First-principles data

| Formula | Space group | System | Theory | Effective mass of electrons [m₀] | observed |
|---|---|---|---|---|---|
| sodium indate | R-3m | -2.25% uniaxial strain along [0001], other dimensions held | GGA-PBEsol | 0.28 | - |
| zinc-blende silicon carbide | - | -2.4% uniaxial strain along [110], other dimensions held | PBE+D3(BJ) | 0.29 | unstrained SiC (3C, F-43m): electron mass 0.32 m_e (conductivity) |
| zinc-blende indium phosphide | F-43m | -2.25% uniaxial strain along [001], other dimensions held | GLLB-SC | 0.09 | unstrained InP (F-43m): electron mass 0.077 m_e (conductivity) |
| CaZn2P2 | P-3m1 | - | revPBE | 0.34 | - |